monoclinic KLaSiS4 (space group No. 11)
functional: r²SCAN and r²SCAN+rVV10
remark: has imaginary modes
electronic permittivity: 4.42
refractive index: 2.10
birefringence: 0.251
reflectance below the gap: 0.126
electronic polarisability: 22.5 Å³ per formula unit
highest polar longitudinal frequency: 596 cm-1

Li7SbO6 (space group R3)
functional: r2SCAN
electronic permittivity: 2.98
ionic permittivity: 6.15
refractive index: 1.73
birefringence: 0.027
reflectance below the gap: 0.071
electronic polarisability: 12.2 Å³ per formula unit

MgZnIn2F6 (space group Fm-3m)
functional: HSE06
electronic permittivity: 3.47
refractive index: 1.86
birefringence: 0.000
reflectance below the gap: 0.091
electronic polarisability: 14.8 Å³ per formula unit

orthorhombic NaCdVO4 (space group No. 63)
functional: HSE06
electronic permittivity: 3.46
refractive index: 1.86
birefringence: 0.048
reflectance below the gap: 0.090
electronic polarisability: 10.1 Å³ per formula unit